Ba₇Sc₆Al₂O₁₉ [P6₃/mmc] by hybrid DFT (HSE06) => calculated bandgap energy 3.82 eV